TaN in P-62m, dissolved Cd, rich limits set by the pure elements or spontaneous vacancies, ignoring other compounds
functional: PBEsol on r2SCAN geometries
remark: not checked against measurements; may not be converged with the cell's size; this route is in doubt
activation energy for interstitial diffusion at equilibrium under Ta-rich conditions, referenced to the most stable site: 9.65 eV
activation energy for interstitial diffusion at equilibrium under N-rich conditions, referenced to the most stable site: 12.34 eV